First-principles data

a-In-Ga-O (cation ratio In:Ga = 3:1), O atom (bonded to 3 In; 3.63 Å from the defect) at an O vacancy (charge +2; the missing O was bonded to 3 In and 1 Ga; nearest metals In at 2.0 Å, In at 2.0 Å, Ga at 2.2 Å, In at 2.6 Å and Ga at 3.7 Å) by r2SCAN (remark: such values missed their lab check; a learned potential made the glass; the sign means little, as η is near 1) → ¹⁷O NMR quadrupolar coupling parameter C_Q -3.08 MHz, quadrupolar asymmetry parameter η_Q 0.96
amorphous phase of In-Ga-Zn-O with 1:3:2 cation stoichiometry, O atom (bonded to 2 In and 2 Zn at 1.94 to 2.23 Å), defect-free, quenched sample 8 by r²SCAN with semicore states (remark: such values missed their lab check; a learned potential made the glass) → ¹⁷O NMR quadrupolar coupling parameter C_Q -1.64 MHz
amorphous phase of In-Ga-Zn-O with 5:1:6 cation stoichiometry, O atom (bonded to 2 In and 1 Ga; 3.44 Å from the defect) at interstitial H (charge -1; as a hydroxyl; nearest metals Zn at 2.5 Å, Zn at 2.6 Å, Ga at 2.7 Å, In at 2.7 Å and In at 2.8 Å) by LAK on r²SCAN geometries (remark: such values missed their lab check; a learned potential made the glass; it may ionize in a larger cell; metals trap two of the electrons, and in HSE06 such forms are almost never as stable as charge +1; includes a lasting rearrangement of the glass) → ¹⁷O NMR quadrupolar coupling parameter C_Q 4.27 MHz
a-In-Zn-O (cation ratio In:Zn = 1:3), O atom (bonded to 1 In and 3 Zn; 3.46 Å from the defect) at an O vacancy (charge +2; the missing O was bonded to 4 Zn; nearest metals Zn at 1.8 Å, Zn at 1.9 Å, Zn at 2.0 Å, Zn at 2.1 Å and Zn at 3.0 Å) by HSE06 on r²SCAN geometries (remark: such values missed their lab check; a learned potential made the glass) → ¹⁷O NMR quadrupolar coupling parameter C_Q 1.19 MHz
a-Ga-Zn-O (cation ratio Ga:Zn = 5:1), O atom (bonded to 3 Ga at 1.86 to 1.90 Å) (the 3rd highest in coupling of 3 such), defect-free, quenched sample 7 by LAK on r²SCAN geometries (remark: such values missed their lab check; a learned potential made the glass) → ¹⁷O NMR quadrupolar coupling parameter C_Q 5.19 MHz
amorphous phase of In-Ga-Zn-O with 10:1:1 cation stoichiometry, O atom (bonded to 2 In and 1 Ga at 1.84 to 2.17 Å), defect-free, quenched sample 7 by r²SCAN with semicore states (remark: such values missed their lab check; a learned potential made the glass) → ¹⁷O NMR quadrupolar coupling parameter C_Q 5.37 MHz
amorphous phase of In-Ga-Zn-O with 1:1:2 cation stoichiometry, O atom (bonded to 3 In and 1 Zn; 2.56 Å from the defect) at an O vacancy holding one H (charge -1; as H on metal; the missing O was bonded to 1 In, 1 Ga and 2 Zn; nearest metals In at 1.6 Å, Ga at 1.6 Å, Zn at 2.5 Å, Ga at 2.9 Å and Zn at 2.9 Å) by LAK on r²SCAN geometries (remark: such values missed their lab check; a learned potential made the glass; metals trap two of the electrons, and in HSE06 such forms are almost never as stable as charge +1; the sign means little, as η is near 1) → ¹⁷O NMR quadrupolar coupling parameter C_Q 1.84 MHz
a-In-Zn-O (cation ratio In:Zn = 5:1), O atom (bonded to 4 In; 3.97 Å from the defect) at interstitial H (charge -1; as H on metal; nearest metals In at 1.8 Å, In at 1.9 Å, Zn at 2.2 Å, Zn at 3.5 Å and In at 3.5 Å) by LAK on r²SCAN geometries (remark: such values missed their lab check; a learned potential made the glass; usually not the lowest form at this charge) → ¹⁷O NMR quadrupolar coupling parameter C_Q -2.46 MHz